Computed values

Mo(CH3C(CH2)(CH3)N) adsorbed on Si-terminated hexagonal MoSi2(10-11); rev-vdW-DF2; carbon–nitrogen bond length in the adsorbate 1.52 Å
Ti(CH₃NCH₂)* on Si-terminated C54-TiSi₂(111); rev-vdW-DF2; carbon–nitrogen bond length in the adsorbate 1.44 Å
CH₂C(C)N adsorbed on the Al-terminated Al₃Ta(110) surface; rev-vdW-DF2; carbon–nitrogen bond length in the adsorbate 1.45 Å